DFT results

Compound  Space group  System  Method  Remark  Result  expt.
trigonal Ti3FeAl3Si2  P31m  neutral Fe-on-Ti antisite defect, 27-atom host supercell, chemical potentials taken from the elemental phases  DFT (r2SCAN)  -  defect formation energy 1.87 eV  -
Sr2SbBr  I41/amd  -  r2SCAN+D4+SOC  -  hole mass (harmonic mean over directions) 0.443 m_e  -
Ir8Pd  I4/mmm  (001) surface, 5.7 Å film  DFT (r2SCAN)  doubtful  density of states within about 0.2 eV of the Fermi level 1.362 states/eV per atom  -
In3Ga3As4Sb2  Pm  neutral As vacancy (site 3 of 4), 24-atom cell, from the pure elements  DFT (r2SCAN)  -  defect formation energy 2.38 eV  -
monoclinic PbSnBeSe3  P21/m  -  PET-OMat-S (machine-learned potential)  -  energy of formation -0.51 eV per atom  -
TaVMoC2  R3m  (11-20) surface, 9.1 Å film  N12  -  work function 3.59 eV  -
PbGe2Br6  -  nanosheet  DFT-PBEsol  -  electron affinity 4.26 eV  -
tetragonal V4Co5Sb5  I-4  neutral Sb-on-vanadium antisite defect, 28-atom host supercell, chemical potentials taken from the elemental phases  hybrid DFT (HSE06)  -  defect formation energy 1.96 eV  -
tetragonal CoNi2Cu2Al5  P4mm  (110) face, 8.2 Å thick layer  DFT (r2SCAN)  doubtful  spin polarisation near the Fermi level 1.92 %  -
C14 Laves phase TiCr2  -  -  DFT (r2SCAN)  -  lattice constant a 4.855 Å; lattice constant c 7.785 Å; density 6.347 g/cm³; mean distance to the nearest neighbour 2.519 Å; shortest distance between two atoms 2.380 Å  a = 4.932, c = 7.961 Å (MgZn2 type (C14), high-temperature form)
tetragonal nickel monogermanide  P4/nmm  -  OFR2  doubtful: it includes the strain energy of another functional's geometry  energy of formation -0.19 eV per atom  -
monoclinic InAl5N3As3  Cm  neutral As-site vacancy (site 1 of 3), 36-atom supercell  DFT (r2SCAN)  -  mean outward shift of the defect site's first shell of neighbours -0.300 Å; largest shift of a host atom 0.570 Å  -
Sr2CaAg6  -  (10-10) surface slab, thickness ≈ 7 Å, indexed as {11-20} in the underlying hexagonal cell, Cu substituted for the outermost Ag  DFT (LDA)  doubtful: the k-mesh, or the interpolation on it, may be too coarse  work function 3.42 eV  -
rhombohedral Pt2PdSi4  R-3m  -  hybrid DFT (HSE06)  doubtful: it includes the strain energy of another functional's geometry  energy of formation -0.56 eV per atom  -
cubic TaNi3  Pm-3n  neutral Ta-site vacancy, 32-atom supercell  optPBE-vdW  -  density of states within about 0.4 eV of the Fermi level 0.919 states/eV per atom  -
tetragonal ordered AgGa0.5Al0.5O2  I-4  -  hybrid DFT (HSE06)  -  computed widest gap near the Fermi level 2.003 eV; computed gap between filled and empty levels 2.003 eV  -
monoclinic PtAg3  C2/m  (010) face, 7.1 Å thick layer  DFT-PBEsol  -  density of states within about 0.2 eV of the Fermi level 0.304 states/eV per atom  -
orthorhombic Ti3Cu4Al  Pmm2  Ge substituting for Al, 1/4 substitution  DFT (r2SCAN)  -  substitution energy 0.14 eV  -
monoclinic ordered Hf0.75Zr0.25Si2  Cm  -  DFT-PBEsol  -  density of states within about 0.4 eV of the Fermi level 0.277 states/eV per atom; shear modulus (Hill average) 101.5 GPa; Young's modulus (Hill average) 244.5 GPa; highest zone-centre vibration of the computed cell 445.3 cm⁻¹; energy of mixing from HfSi2 and ZrSi2 in the Cmcm structure -0.278 meV/atom; Poisson's ratio (Hill average) 0.205  -
rhombohedral CsRbInBiI6  R3  -  MACE-MPA-0 (machine-learned potential)  -  bulk modulus 12 GPa  -
orthorhombic magnesium orthogermanate  Imma  Nb substituting for Ge, 1/4 substitution  r2SCAN+D3(BJ)  -  net spin moment of the cell 1 μB  -
monoclinic Sc5Co  C2/m  (110) face, 12.4 Å thick layer  vdW-DF2  -  work function 3.26 eV  -
orthorhombic Sc3P2  Pnma  Sb substituting for P (7-fold site), 1/16 substitution  DFT-PBEsol  -  substitution energy 1.78 eV  -
tetragonal disilicon carbide  I41/amd  (110) face, 8.0 Å thick layer  DFT (r2SCAN)  -  mean distance to the nearest neighbour 1.851 Å; distance between the film's outermost nuclei 6.498 Å; shortest distance between two atoms 1.720 Å  -